r2SCAN+rVV10 predicts that C14H18N2O4S (space group P-1) has a principal component of the electric field gradient at the sulfur site of -1.52 ×10²¹ V/m², a sulfur electric field gradient (EFG) asymmetry parameter of 0.20, a magnitude of e²qQ/h at the S site of 2.54 MHz and a highest S NQR frequency of 1.28 MHz.

r2SCAN + spin-orbit coupling predicts that BaCrO4 (space group Pnma) has a magnitude of the valence-band spin splitting of 0.00 meV, a k-linear spin-splitting coefficient of the valence band of 0.00 eV Å, a spin splitting ΔCB of 0.00 meV and a spin-splitting parameter α of the conduction band of 0.00 eV Å.

r2SCAN meta-GGA predicts that LaPdAg2 (space group Cmcm) has a silver 4d occupation number per atom of 9.8 and a centroid of the occupied Ag 4d PDOS (EF = 0) of -4.92 eV.

r2SCAN meta-GGA predicts that Sc2Cr2Ge2C (space group C2/m) has a mean Bader charge on scandium atoms of 1.63 e, a mean Bader charge on chromium atoms of 0.54 e, a mean Bader charge on germanium atoms of -1.25 e and a mean Bader charge on carbon atoms of -1.84 e.